Calculated properties

Calculations on an unsupported 6-cation-layer (100) slab cleaved from ferroelectric o-ZrO₂ (Pca21) (polar axis c, 1×2 cell, bare, doped with 2 In for Zr and 1 O vacancy per 51 Å² cell, dopants in the outermost cation layer) with LDA on r2SCAN+rVV10 geometries (remark: not checked against measurements; the doped film is only metastable) yield a solution energy (taking up bixbyite In2O3 and giving off monoclinic ZrO2) of 0.088 eV per In and a change on doping in the vacuum-level step (face near the dopants minus far face) of 0.00 eV.

Calculations on an isolated slab of 6 cation layers cut parallel to the (100) plane of β-Ga₂O₃ (space group C2/m) (indexed on a 12.2 × 3.0 × 5.8 Å cell, 2×1 cell, bare, doped with 1 In for Ga per 35 Å² cell, dopants in the middle layers) with one-shot HSE06 on r2SCAN+rVV10 orbitals and geometries (remark: not checked against measurements) yield a solution energy (taking up bixbyite In2O3 and giving off β-Ga2O3) of 0.287 eV per In.

Calculations on an unsupported 6-cation-layer (100) slab cleaved from ferroelectric o-HfO₂ (Pca21) (polar axis c, 1×2 cell, bare, doped with 2 In for Hf and 1 O vacancy per 51 Å² cell, dopants in the middle layers) with r2SCAN on r2SCAN+rVV10 geometries (remark: not checked against measurements; the doped film is only metastable; includes a rearrangement of a face) yield a solution energy (taking up bixbyite In2O3 and giving off monoclinic HfO2) of 0.869 eV per In and a magnitude of the change on doping in the vacuum-level step of 0.38 eV.